Computed values

crystal; functional; remark; result
Al(CH₃)F* → Al(CH₃)* + F* on Mo(321); rev-vdW-DF2; -; "TS Al···F distance (bond cleavage) 2.14 Å; ν_imag of the transition state (magnitude, slab frozen) 45 1/cm; net charge on the adsorbate at the saddle point (Bader partitioning) -0.13 e; ZPE correction to Ea,fwd -0.01 eV"
AlF* -> Al* + F* on Al/Rh-terminated RhAl (110); rev-vdW-DF2; -; "TS Al···F distance (bond cleavage) 2.39 Å; ν_imag of the transition state (magnitude, slab frozen) 136 1/cm; net charge on the adsorbate at the saddle point (Bader partitioning) 0.19 e; ZPE correction to Ea,fwd -0.03 eV"
surface reaction AlF(ads) + H(ads) → Al(ads) + HF(ads) on Al-terminated RuAl(100); rev-vdW-DF2; a lower path, on which other bonds change too, may exist; "TS Al···F distance (bond cleavage) 2.08 Å; r(F···H) of the newly forming bond in the transition structure 1.10 Å; ν_imag of the transition state (magnitude, slab frozen) 638 1/cm; net charge on the adsorbate at the saddle point (Bader partitioning) -0.35 e; ZPE correction to Ea,fwd -0.05 eV"
fluorine transfer from adsorbed Al(CH₃CH(CH₂)CH₃)F to the Al-terminated Al₃Ti(110) surface leaving adsorbed Al(CH₃CH(CH₂)CH₃); rev-vdW-DF2; -; "TS Al···F distance (bond cleavage) 2.72 Å; ν_imag of the transition state (magnitude, slab frozen) 84 1/cm; net charge on the adsorbate at the saddle point (Bader partitioning) -0.98 e; ZPE correction to Ea,fwd -0.01 eV"
reaction of adsorbed AlF with adsorbed H to form adsorbed Al and adsorbed HF on Rh(211); rev-vdW-DF2; -; "TS Al···F distance (bond cleavage) 3.36 Å; r(F···H) of the newly forming bond in the transition structure 0.96 Å; ν_imag of the transition state (magnitude, slab frozen) 20 1/cm; net charge on the adsorbate at the saddle point (Bader partitioning) 1.29 e; ZPE correction to Ea,fwd 0.04 eV"
loss of one F atom from adsorbed Al(C₂H₅)₂F to the Al/Ir-terminated IrAl(110) surface, leaving Al(C₂H₅)₂* and F*; rev-vdW-DF2; -; "TS Al···F distance (bond cleavage) 3.01 Å; ν_imag of the transition state (magnitude, slab frozen) 70 1/cm; net charge on the adsorbate at the saddle point (Bader partitioning) -0.21 e; ZPE correction to Ea,fwd -0.07 eV"
AlF₃* → AlF₂* + F* on W(110); rev-vdW-DF2; -; "TS Al···F distance (bond cleavage) 3.28 Å; ν_imag of the transition state (magnitude, slab frozen) 21 1/cm; net charge on the adsorbate at the saddle point (Bader partitioning) -0.52 e; ZPE correction to Ea,fwd -0.02 eV"
Al(C₂H₅)F₂(ads) → Al(C₂H₅)F(ads) + F(ads) on Al-terminated γ-TiAl(110); rev-vdW-DF2; -; "TS Al···F distance (bond cleavage) 3.15 Å; ν_imag of the transition state (magnitude, slab frozen) 115 1/cm; net charge on the adsorbate at the saddle point (Bader partitioning) -1.49 e; ZPE correction to Ea,fwd -0.02 eV"